Q: What does r2SCAN give for RbBiZnO3 (space group P2_1/m, No. 11)?
A: The r2SCAN gap without the coupling is 2.43 eV.

Q: What does r2SCAN give for CaCu6Ga6 (space group Immm, No. 71)?
A: The volume is 14.4 Å³/atom.